First-principles data

formula & symmetry & system & method & remark & result & experiment \\
\hline
Zr2TiMo3N6 & P312 & neutral Ti antisite on the Mo site (Ti_Mo) (site 1 of 3), 36-atom supercell & LDA & - & density of states within about 0.4 eV of the Fermi level 0.354 states/eV per atom & - \\
Ta3WS6Te2 & P1 & - & HSE06+D3(BJ) & - & density of states within about 0.4 eV of the Fermi level 0.387 states/eV per atom & - \\
TaSiGe2 & P-4m2 & - & LDA & - & density of states within about 0.4 eV of the Fermi level 0.740 states/eV per atom & - \\
Zr5Si3N & P63/mcm & Zr-site Mo (Mo_Zr) (8-fold site), site fraction 1/20 & HSE06 & - & density of states within about 0.4 eV of the Fermi level 0.292 states/eV per atom & - \\
lanthanum vanadium trioxide & R-3c & - & r2SCAN & not the ground state & density of states within about 0.4 eV of the Fermi level 0.454 states/eV per atom; spin polarisation near the Fermi level 100 %; largest spin moment on one atom 1.593 μB & LaVO3 (phase not stated): ordered moment = 1.31 μB (for V, 4.2 K) \\
AuSnSb & F-43m & - & LDA & doubtful & density of states within about 0.4 eV of the Fermi level 0.483 states/eV per atom & - \\
Ta6MoC7 & C2/m & neutral Ta vacancy (V_Ta) (site 1 of 3), 42-atom supercell & r2SCAN & - & density of states within about 0.4 eV of the Fermi level 0.279 states/eV per atom & - \\
Pd2Zn3 & R-3m & - & AM05 & doubtful & density of states within about 0.4 eV of the Fermi level 0.220 states/eV per atom & - \\
Ti2Pd3 & Cmcm & - & PBEsol & - & density of states within about 0.4 eV of the Fermi level 0.920 states/eV per atom & - \\
Ba2Ga3Sn & Pmm2 & neutral Sn antisite on the Ga site (Sn_Ga) (next to 2 Ga and 1 Sn), 24-atom supercell & r2SCAN & - & density of states within about 0.4 eV of the Fermi level 0.398 states/eV per atom & - \\
C15 NbCo2 & Fd-3m & Nb-site Ca (Ca_Nb), site fraction 1/8 & r2SCAN & - & density of states within about 0.4 eV of the Fermi level 1.347 states/eV per atom & - \\
Fe2AlSi & Pm-3m & neutral Si vacancy (V_Si) (site 1 of 2), 32-atom supercell & TM & - & density of states within about 0.4 eV of the Fermi level 0.551 states/eV per atom; spin polarisation near the Fermi level -46.03 %; net spin moment of the cell 8.122 μB; largest spin moment on one atom 1.098 μB & - \\
TiCoAl & Cmcm & - & HSE12s & - & density of states within about 0.4 eV of the Fermi level 0.381 states/eV per atom & - \\
cubic Laves phase PuPt2 & - & neutral Pu vacancy (V_Pu), 24-atom supercell & PBEsol+SOC & - & density of states within about 0.4 eV of the Fermi level 1.915 states/eV per atom; net spin moment of the cell 32.21 μB; largest spin moment on one atom 4.640 μB; largest orbital moment on one atom, in size 2.889 μB & - \\
cobalt distannide & I4/mcm & - & MVS & - & density of states within about 0.4 eV of the Fermi level 0.493 states/eV per atom & - \\
Sr3Ca5 & Cmmm & Y substituting for Sr (next to 10 Ca and 2 Sr), 8.33% Y & PBEsol & - & density of states within about 0.4 eV of the Fermi level 1.334 states/eV per atom & - \\
Sc3C2 & R-3c & Sc-site Lu (Lu_Sc), site fraction 1/18 & PBEsol & - & density of states within about 0.4 eV of the Fermi level 0.650 states/eV per atom & - \\
TiCu3Te3Se & R3m & Te-site I (I_Te), site fraction 1/12 & PBEsol & - & density of states within about 0.4 eV of the Fermi level 0.564 states/eV per atom & - \\
CuMn2Se4 & I41/amd & - & PBEsol & - & density of states within about 0.4 eV of the Fermi level 0.645 states/eV per atom; spin polarisation near the Fermi level -36.40 %; largest spin moment on one atom 2.561 μB & - \\
Sc2Ir & Fd-3m & - & PBEsol & - & density of states within about 0.4 eV of the Fermi level 0.795 states/eV per atom & - \\
Sc5Ru & P-1 & - & PBEsol & - & density of states within about 0.4 eV of the Fermi level 1.185 states/eV per atom; shear modulus (Hill average) 36.26 GPa; Young's modulus (Hill average) 92.35 GPa; Poisson's ratio (Hill average) 0.274; longitudinal speed of sound in a polycrystal 5.231 km/s; transverse speed of sound in a polycrystal 2.921 km/s & - \\
NbWSiC3 & P3m1 & - & PBEsol & - & density of states within about 0.4 eV of the Fermi level 0.416 states/eV per atom & - \\
RuRh5Al6 & Immm & - & HISS & - & density of states within about 0.4 eV of the Fermi level 0.109 states/eV per atom & - \\
Ca4CdAg3 & Im-3m & - & HSE06 & - & density of states within about 0.4 eV of the Fermi level 0.611 states/eV per atom; highest zone-centre vibration of the computed cell 188.3 cm⁻¹; energy of mixing from CaAg and CaCd in the Pm-3m structure 15.40 meV/atom & - \\